Computed values

## BaMgAu2Ga [I-4m2], Cd_Au defect, 1 of 10 replaced
AM05 results
average DOS within approximately ±0.4 eV of the Fermi level: 0.536 states/eV per atom

## Rh4CuAl3 [Pmmm], Ni substituting for Cu, 1 in 4
DFT (PBEsol) results
average DOS within approximately ±0.4 eV of the Fermi level: 0.469 states/eV per atom

## NbW4AlN6 [P3m1], Al_W[0] defect (site 3 of 4), 48-atom host supercell
DFT (r2SCAN) results
average DOS within approximately ±0.4 eV of the Fermi level: 0.468 states/eV per atom

## YbCuAl2 [C2/m], Sc_Yb defect (20-fold site), 1 of 9 replaced
hybrid DFT (HSE06) results
average DOS within approximately ±0.4 eV of the Fermi level: 0.359 states/eV per atom

## Ni4Al2Si5Ge [P1]
DFT (r2SCAN) results
average DOS within approximately ±0.4 eV of the Fermi level: 0.191 states/eV per atom
enthalpy of mixing ΔH_mix from the C2221 end members Ni2AlGe3 and Ni2AlSi3: 3.969 meV atom⁻¹

## CrPd5Te [P4/mmm], I_Te defect, 1 of 4 replaced
r²SCAN+rVV10 results
remark: not the ground state
average DOS within approximately ±0.4 eV of the Fermi level: 0.825 states/eV per atom
spin polarisation near the Fermi level: 58.17 %
M_tot per cell: 16 μ_B
maximum local spin moment: 3.654 μ_B

## Mg6Rh2Pt [P-3m1], Zn_Pt defect, 1 of 4 replaced
OFR2 results
average DOS within approximately ±0.4 eV of the Fermi level: 0.384 states/eV per atom

## Mg2Ir5GaB2 [P4/mbm]
OFR2 results
average DOS within approximately ±0.4 eV of the Fermi level: 0.291 states/eV per atom

## In6ReO12 [R-3], V_O[0] defect (4-fold site), 38-atom host supercell
DFT (PBEsol) results
average DOS within approximately ±0.4 eV of the Fermi level: 0.207 states/eV per atom
spin polarisation near the Fermi level: 40.59 %
M_tot per cell: 1.98 μ_B
maximum local spin moment: 0.454 μ_B

## Mg20NiRh15Bi4 [I4mm]
r²SCAN+SOC results
average DOS within approximately ±0.4 eV of the Fermi level: 0.467 states/eV per atom

## BaPt2Zn2 [I4/mmm]
HSE12 results
average DOS within approximately ±0.4 eV of the Fermi level: 0.254 states/eV per atom

## Co6Zn2C [P4/mmm]
optPBE-vdW results
average DOS within approximately ±0.4 eV of the Fermi level: 1.160 states/eV per atom
spin polarisation near the Fermi level: -61.47 %
maximum local spin moment: 1.501 μ_B